DFT results

1. β-Si3N4(0001) (Cl: 6.0 nm⁻², NH: 6.0 nm⁻²), etch step (*N)2(*NH)SiCl + HF(g) + HF(g) → (*N)2(*NH)SiF + HCl(g) + HF(g) (HF replacing Cl, with a second HF as the proton's relay), 1.50 nm² cell: transition-state theory on HSE06-D3(BJ)//r2SCAN+rVV10 (remark: r2SCAN+rVV10 missed its lab check on barriers) log10 of the rate constant of crossing the barrier in s⁻¹ (from the adsorbed state, 25 °C) -18.9, log10 of the rate constant of crossing the barrier in s⁻¹ (from the adsorbed state, 250 °C) -6.5, log10 of the rate constant of crossing the barrier in s⁻¹ (from the adsorbed state, 600 °C) 0.1
2. otherwise Cl-covered Si(001)-2×1, reaction GaCl3(g) → GaCl2* + Cl* (dissociative adsorption) at the two atoms of one dimer (bare Si and bare Si), 2.36 nm² cell: transition-state theory on r2SCAN+rVV10 (remark: this method missed its lab check on barriers; the saddle may be that of another motion) log10 of the rate constant of crossing the barrier in s⁻¹ (from the adsorbed state, 1000 °C) 11.0
3. hydrogen-covered Si(001)-(2×1) surface, apart from the reaction site, with one germanium atom in the nearest equivalent top-layer site that has no bond to the reaction site, reaction SiHCl3(g) → SiHCl2* + Cl* (dissociative adsorption) at the two atoms of one dimer (bare Si and bare Si), 2.36 nm² cell: transition-state theory on HSE06-D3(BJ)//r2SCAN+rVV10 with a ωB97M-V cluster correction (remark: r2SCAN+rVV10 missed its lab check on barriers) log10 of the rate constant of crossing the barrier in s⁻¹ (from the adsorbed state, 800 °C) 10.8, log10 of the rate constant of crossing the barrier in s⁻¹ (from the adsorbed state, 1000 °C) 11.0
4. adsorbate-free Pt(111), reaction MoO2Cl2 → MoO2Cl* + Cl* (dissociative adsorption), 1.07 nm² cell: transition-state theory on rev-vdW-DF2//r2SCAN+rVV10 (remark: r2SCAN+rVV10 missed its lab check on barriers; a higher saddle may lie on the way; a lower path may exist; its electronic state is in doubt; the saddle covers only a later part of the step; the saddle may be that of another motion) log10 of the rate constant of crossing the barrier in s⁻¹ (from the start of the path, 100 °C) 11.5, log10 of the rate constant of crossing the barrier in s⁻¹ (from the start of the path, 200 °C) 11.7, log10 of the rate constant of crossing the barrier in s⁻¹ (from the start of the path, 300 °C) 11.8, log10 of the rate constant of crossing the barrier in s⁻¹ (from the start of the path, 400 °C) 11.9